First-principles data

Si2HfMo2N5 [R3m] (with the lattice vectors of Si2VMo2N5) was studied in DFT-PBEsol, where its mean nearest-neighbour distance equals 1.976 Å and its mean Hf-site bond distance (CN = 6) equals 2.264 Å. Pd3Mg3As4 [P-43m] (with the lattice vectors of Mg3Cu3As4) was studied in DFT-PBEsol, where its mean nearest-neighbour distance equals 2.487 Å and its mean Pd-site bond distance (CN = 4) equals 2.402 Å.